HfO2 (polar orthorhombic Pca2₁) doped with Sc on 6.25% of the cation sublattice and charge-balanced by vacancies on 1.56% of O sites, (111) film, biaxial strain ε = 0%, one quasi-random cation arrangement in a Hf30Sc2O63 cell; r2SCAN+rVV10; mean polar displacement of the anions from their fluorite sites 0.272 Å
Hf0.5Zr0.5O2 (polar orthorhombic, Pca2_1) co-doped with Al on 6.25% and Gd on 6.25% of cation sites, with charge-compensating vacancies on 3.12% of the O sublattice, relaxed lattice parameters and positions (zero stress), one Hf14Zr14Al2Gd2O62 SQS, no configurational averaging; r2SCAN+rVV10; mean polar displacement of the anions from their fluorite sites 0.229 Å
Ba/Mo co-substituted Pca2₁ HfO2 (Ba on 6.25% of cation sites, Mo on 6.25% of cation sites), relaxed lattice parameters and positions (zero stress), one Hf28Ba2Mo2O64 SQS, no configurational averaging; r2SCAN+rVV10; mean polar displacement of the anions from their fluorite sites 0.264 Å